Q: What does PBEsol give for SrMg$_3$S$_4$ (No. 65)?
A: The polycrystalline transverse sound velocity is 3.771 km/s and the Debye temperature from elastic wave velocities is 461.3 K.

Q: What does HSE06 give for KLiTl$_2$O$_2$ (No. 8)?
A: The polycrystalline transverse sound velocity is 1.366 km/s and the Debye temperature from elastic wave velocities is 161.7 K.

Q: What does PBEsol give for Ta$_2$Nb$_2$As$_5$P$_3$ (No. 1)?
A: The polycrystalline transverse sound velocity is 3.561 km/s and the Debye temperature from elastic wave velocities is 456.8 K.

Task: estimate the PBEsol result for Ga$_2$Al$_5$P$_4$As$_3$ (No. 160).
Answer: polycrystalline transverse sound velocity 3.580 km/s and Debye temperature from elastic wave velocities 427.1 K